{"compound": "α-Al2O3", "space_group": "R-3c", "system": "In on Al's site, neutral", "method": "r²SCAN", "on-site force constant of In along the softest direction [eV/Å²]": 20.8, "on-site force constant of In along the intermediate principal axis [eV/Å²]": 31.1, "on-site IFC of In (stiffest axis) [eV/Å²]": 31.1}
{"compound": "the gas-phase reaction HfI4 + Si(OOH)(OSiH3)3 → Hf(OOSi(OSiH3)3)I3 + HI", "system": "second reactant: a molecular model of a hydroperoxide; surface modeled: silica", "method": "ωB97X-D3(BJ)", "remark": "another of the model's groups binds in the highest saddle, which may lie too low", "Δ‡S at 298 K and 1 bar (singlet PES, referenced to separated reactants) [J/(mol K)]": -206.0, "zero-point vibrational energy contribution to the enthalpy of activation from separated reactants along the singlet path [kJ mol⁻¹]": -12.7}
{"compound": "In ad-cluster of 2 atoms on Ta(110)", "system": "lowest-energy isomer identified, without surface reaction", "method": "RPBE", "remark": "the same calculation in r2SCAN+rVV10 missed its lab check", "−E_form per atom of the adsorbed cluster, relative to isolated adatoms (positive = stable) [eV]": 0.06, "ΔE for detaching one adatom to infinite separation on the surface [eV]": 0.12, "per-atom atomization energy of the supported cluster, to free atoms and the bare surface [eV]": 2.47}
{"compound": "GaAs", "space_group": "F-43m, no. 216", "system": "90° Shockley partial, Burgers vector 1/6⟨112⟩, line along ⟨110⟩, glide plane (111), core structure: glide set, with the double-period reconstruction, dipole array with cores 20 Å apart", "method": "dielectric-dependent r2SCAN hybrid on r2SCAN geometries", "remark": "the same calculation in HSE06 missed its lab check", "energy of the highest occupied state above the bulk valence band maximum, taken over both cores, for a bulk band gap of 1.37 eV [eV]": 0.23, "E_LUMO − E_VBM(bulk), lowest over both cores (bulk Eg = 1.37 eV) [eV]": 1.19}
{"compound": "clean ruthenium (0001) surface", "system": "reaction [C2H3O2]* + Ru(tmm)(CO)3 → [C2H3O2]Ru(tmm)(CO)2* + CO (Ru(tmm)(CO)3 = tricarbonyl(trimethylenemethane)ruthenium) at a full inhibitor layer of acetic acid (bound by AcOH → C2H3O2* + ½ H2; 7.6 per nm²), less one molecule per cell,, A = 1.57 nm² per cell", "method": "optB88-vdW//r2SCAN+rVV10", "remark": "not checked against measurements; an unconfirmed saddle", "apparent activation energy relative to the separated reactants [eV]": 1.73, "activation barrier from the adsorbed state [eV]": 2.32}
{"compound": "otherwise clean Ge(001)-2×1", "system": "reaction GeH3* → GeH2* + H* (decomposition of an adsorbed fragment; the group's H moves to a surface Ge atom that is bonded to its site, and its Ge atom bonds to a surface Ge atom that is bonded to its site) at neighbouring atoms of two dimers in one row (Ge-GeH3 and Ge-H), 2.56 nm² cell", "method": "r2SCAN+rVV10", "remark": "not checked against measurements", "reaction energy to the product, at the best site found [eV]": -0.38}
{"compound": "second transition state in the aqueous cleavage of the Si-N bond of Si(NH2)2F-NHSiH3 (a cluster model of silicon nitride) by water", "system": "1 further explicit water, in pure water, associative path; at this point: H transfer", "method": "ωB97M-V/SMD//B3LYP-D4", "bond order (Wiberg) of the Si–N linkage to the departing fragment": 0.50, "IAO net charge q(Si) of the central atom [e]": 1.82, "IAO partial charge of the leaving nitrogen atom [e]": -1.01}
{"compound": "α-AlF3(11-20)", "system": "ligand transfer F* + Al(CH3)3 → CH3* + AlF(CH3)2, which hands CH3 to a top Al atom (originally bonded to 5 F), surface area of 1.39 nm² per cell", "method": "transition-state theory on RPBE//r2SCAN+rVV10", "remark": "r2SCAN+rVV10 missed its lab check on barriers; a higher saddle may lie on the way; the products lie above the transition state", "lg(k/s⁻¹) at 150 °C, reactant already adsorbed": 11.7, "lg(k/s⁻¹) at 250 °C, reactant already adsorbed": 12.0, "lg(k/s⁻¹) at 350 °C, reactant already adsorbed": 12.2}
{"compound": "amorphous indium zinc oxide with an atomic In:Zn ratio of 5:1", "system": "O atom (bonded to 2 In and 1 Zn; 1.83 Å from the defect) at an O vacancy holding two H (charge +2; as one H on metal and a hydroxyl; the missing O was bonded to 3 In; nearest metals In at 2.1 Å, In at 2.1 Å, In at 2.3 Å, In at 3.4 Å and In at 3.6 Å)", "method": "HSE06 on r2SCAN geometries", "remark": "such values missed their lab check; a learned potential made the glass; includes a lasting rearrangement of the glass", "¹⁷O quadrupolar coupling constant C_Q [MHz]": -4.65}
{"compound": "amorphous In-Ga-Zn oxide (In:Ga:Zn = 3:1:1)", "system": "O atom (bonded to 3 In and 1 Ga at 1.87 to 2.36 Å), defect-free, quenched sample 3", "method": "LAK on r2SCAN geometries", "remark": "such values missed their lab check; a learned potential made the glass", "¹⁷O quadrupolar coupling constant C_Q [MHz]": 3.42}
{"compound": "magnesium- and titanium-codoped wurtzite Al0.67Sc0.33N, with 8.33% and 8.33% of cation sites occupied, respectively", "system": "stress-free, Al24Sc16Ti4Mg4N48 SQS supercell, one configuration, monodomain", "method": "HSE", "remark": "the same calculation in r2SCAN+rVV10 missed its lab check; uncertain, as one strain is very soft", "piezoelectric strain constant d31 [pm/V]": -18.3, "piezoelectric strain constant d15 [pm/V]": -1.5}
{"compound": "wurtzite AlN containing 25 at.% scandium relative to total cations", "system": "(0001) film, equibiaxial strain +3%, one SQS realization, cell contents Al36Sc12N48", "method": "r²SCAN", "remark": "not checked against measurements", "a-axis lattice constant [angstrom]": 3.320, "lattice parameter c [angstrom]": 4.841}
{"compound": "silicon wet-etch step in which aqueous HF breaks the Si-O bond of the model cluster SiH2(SiH3)-OH", "system": "with 3 extra explicit water molecules and 1 M etchant, via an associative route", "method": "ωB97M-V/SMD//B3LYP-D4", "remark": "this method missed its lab check", "electronic energy of the pre-reaction complex with respect to the separated reactants [kJ mol⁻¹]": -28.8, "electronic energy of the first saddle point (Si–F bond making with 2 H transfers) relative to the separated-reactant asymptote [kJ mol⁻¹]": 0.7, "ΔE_elec of the first intermediate (adduct) vs. separated reactants [kJ mol⁻¹]": -0.8, "second-step (2 H transfers) transition-state electronic energy relative to the reactants at infinite separation [kJ mol⁻¹]": -2.9, "relative electronic energy of the second intermediate (adduct, separated reactants set to zero) [kJ mol⁻¹]": -48.4, "electronic energy of the product complex relative to the isolated reactants [kJ mol⁻¹]": -45.2}
{"compound": "wurtzite AlN(0001) capacitor with short-circuited Pt(111) electrodes", "system": "film thickness 16 cation planes, face-centered cubic platinum strained in-plane to match the film, atomically sharp interfaces, single-domain state", "method": "TASK on r2SCAN+rVV10 geometries", "remark": "the same calculation in HSE06 missed its lab check; an electrode reconstructed", "electron barrier Φe at the interface with negative bound polarization charge [eV]": 4.39, "electron Schottky barrier height with polarization pointing toward the interface [eV]": 4.40, "hole Schottky barrier height with polarization pointing away from the interface [eV]": 1.62, "hole Schottky barrier height with polarization pointing toward the interface [eV]": 1.61}
{"compound": "wurtzite GaN containing 16.7 at.% boron relative to total cations", "system": "(0001) film, equibiaxial strain +2%, one SQS realization, cell contents Ga40B8N48", "method": "r2SCAN+rVV10", "remark": "this method missed its lab check", "high-frequency relative permittivity ε∞ perpendicular to c": 5.53, "high-frequency dielectric constant parallel to the c axis": 5.51}
{"compound": "amorphous HfO2 with 6.7 OH per nm²", "system": "reaction O-[C5H13O2Si]* + MoO2Cl2 → O-MoOCl2(O[C5H13O2Si])* at a full inhibitor layer of trimethoxy(propyl)silane (bound by Si(nPr)(OMe)3 + H* → SiC5H13O2* + CH4O; 2.5 per nm²), 1.19 nm² cell", "method": "rev-vdW-DF2//r2SCAN+rVV10", "remark": "not checked against measurements; one patch of a glass that a learned potential made", "ΔE, separated reactants → adsorbed products [eV]": -0.10}